Calculated properties

Within LAK on r²SCAN geometries, a Zn atom (bonded to 4 O; 3.79 Å from the defect) at an O vacancy (charge 0; the missing O was bonded to 2 In and 1 Ga; nearest metals Ga at 1.2 Å, In at 1.8 Å, In at 2.6 Å, Ga at 3.3 Å and Zn at 3.6 Å) in underdense amorphous InGaZnO4 of density 5.53 g/cm³ (remark: such values missed their lab check; a learned potential made the glass) is found to have a ⁶⁷Zn quadrupolar coupling constant C_Q of 24.4 MHz.